{"compound": "SiC", "space_group": "F-43m, cubic", "system": "Ta on Si's site at the Si core of the 90° Shockley partial, Burgers vector 1/6⟨112⟩, line along ⟨110⟩, glide plane (111), core structure: glide set, with the double-period reconstruction, one defect per 12.3 Å of line", "method": "r2SCAN", "nearest-neighbor distance of Ta at the dislocation core, charge state +1 [angstrom]": 2.02, "Löwdin atomic charge of Ta at the dislocation core (defect charge state +1) [e]": 1.27, "lowest-energy site to core center distance (q = +1) [angstrom]": 1.9, "excess Voronoi volume, in the undecorated dislocation core, of the lowest-energy site for defect charge +1 [%]": 9.2}